DFT results

amorphous InGaZnO₄, Ga atom (bonded to 5 O; 3.64 Å from the defect) at interstitial H (charge +1; as a hydroxyl; nearest metals Ga at 2.6 Å, In at 2.6 Å, Zn at 2.6 Å, Zn at 2.9 Å and Ga at 3.2 Å) by r2SCAN meta-GGA (remark: such values missed their lab check; a learned potential made the glass; includes a lasting rearrangement of the glass) => quadrupole coupling C_Q of ⁷¹Ga 18.0 MHz, field-gradient asymmetry η 0.30